| Formula | System | Theory | Remark | E(pre-reaction complex) − E(empty glass) − E(free molecule) [eV] |
|---|---|---|---|---|
| phosphosilicate glass with one P to eight Si (modelled as Si32P4O74) | reaction P=O + H2 → P(H)-OH of one molecule with one P=O bond, at one 1.45 Å bond picked as typical, with the attacked P bonded to O at 1.45, O at 1.57, O at 1.58 and O at 1.58 Å, and the double bond's O to 1 P | r2SCAN+rVV10 | not checked against measurements; the glass is a bond-switching model | -0.12 |